First-principles data

rev-vdW-DF2//r2SCAN+rVV10 predicts that the etch step (*Ge)2(*GeH)SiH + HCl(g) → (*Ge)2SiHCl + *GeH2 (HCl breaking the Si-Ge dimer bond) on Si0.5Ge0.5(100)-(2×1), with one H on each dimer atom (at a site where one Si atom starts bonded to H at 1.49, Ge at 2.38, Ge at 2.39, Ge at 2.44 Å, 1.22 nm² cell) (remark: not checked against measurements; one random arrangement of the alloy) has an adsorption energy E_ads prior to reaction, with negative values for exothermic adsorption of -0.12 eV and a reaction energy from the separated reactants to the product of -0.77 eV.